DFT results

Calculations on Si: silicon with 1 C, 1 F and 1 H added, and 2 Si removed, structure 46ac19 with PBEsol yield an energy from the start of -0.74 eV. With PBEsol, we obtain for a monoclinic HfO$_2$ supercell with 1 extra F, 3 extra O, 1 extra Si and 1 missing Hf (total charge −1, model 069426) an energy from the start of 0.14 eV. With r²SCAN, we obtain for AlN: AlN with 1 Ge added, and 1 Al and 2 N removed, in charge state −1, structure 99be36 an energy from the start of -1.68 eV. Calculations on Ge: germanium with 2 C and 1 N added, and 4 Ge removed, in charge state −1, structure 7f9fb6 with PBEsol yield an energy from the start of -0.27 eV. Calculations on InP: the InP(110) surface with 2 O and 4 H added, and 1 P removed, structure 690907 with PBEsol yield an energy from the start of -2.52 eV. Calculations on SiC: 4H-SiC with 1 Al and 3 C added, and 3 Si removed, structure 59e288 with PBEsol yield an energy from the start of -12.72 eV. With PBEsol, we obtain for MoTe2: monolayer MoTe2 with 3 Mo added, structure 31c1c0 an energy from the start of -1.42 eV. With PBEsol, we obtain for Al2O3: the α-Al2O3(0001) surface with 2 F, 2 O and 2 H added, structure 29f458 an energy from the start of -5.35 eV.